First-principles data

r2SCAN+rVV10 gives Sr₂Ni₂InSn₅ (Amm2, orthorhombic) (remark: doubtful) an energy of mixing from SrNiSn3 and SrNiIn3 in the I4mm structure of -11.17 meV/atom.